When Pt2Mo-type VNi2 in Immm is calculated with optB86b-vdW, the near-Fermi-level density of states (DOS, window half-width ≈ 0.2 eV) is 0.854 states/eV per atom and the average band velocity magnitude at EF is 3.519 10⁵ m/s.
We ran HSE06@PBE on a (100)-oriented surface of monoclinic Sr2MgB2S6 in C2/m, #12 (4.8 Å film) and found that its valence band maximum below the vacuum level is 5.02 eV.